formula  functional  remark  distance to the nearest W atom (at the easiest hop's saddle) [Å]  height above the clean surface's outermost atom (at the easiest hop's saddle) [Å]  Bader charge (at the easiest hop's saddle) [e]  magnitude of its Hirshfeld spin moment (at the easiest hop's saddle) [μB]
isolated Ru adatom on W(110) whose top layer contains Si at a fraction of 1/4  r2SCAN+rVV10  the added element's arrangement is assumed  2.33  1.80  -0.46  0.69